Within DFT (r2SCAN), C4 Hf6 P1 (Cmcm) is found to have an orbital-resolved DOS at E_F for Hf 5d (eV⁻¹ per Hf atom) of 0.25, an orbital-resolved DOS at E_F for C 2p (eV⁻¹ per C atom) of 0.049 and an orbital-resolved DOS at E_F for P 3p (eV⁻¹ per P atom) of 0.036.